Calculated properties

NbCo₃ (P6₃mc, #186)
functional: HSE06+D3
Nb spin moment: 0.50 μB
Co spin moment: 2.11 μB

C14 NbFe₂
functional: PBE0
Nb spin moment: 0.70 μB
Fe spin moment: 3.09 μB

Cr3Si-type Nb₃Al
functional: RPBE
Nb spin moment: 0.00 μB

C15 NbCo₂
functional: DFT-PBEsol
Nb spin moment: 0.00 μB
Co spin moment: 0.00 μB

GaNb4S8 (F-43m)
functional: DFT-PBEsol
Nb spin moment: 0.00 μB

NbMn₂ (P6₃/mmc, #194)
functional: r2SCAN+D3
Nb spin moment: 0.00 μB
Mn spin moment: 2.89 μB

NbFeSb (F4̄3m, #216)
functional: RPBE
Nb spin moment: 0.00 μB
Fe spin moment: 0.00 μB

A15 Nb₃Au
functional: r2SCAN+D4
Nb spin moment: 0.13 μB

C15 NbCr2 (Fd-3m)
functional: MS2
Nb spin moment: 0.00 μB
Cr spin moment: 0.00 μB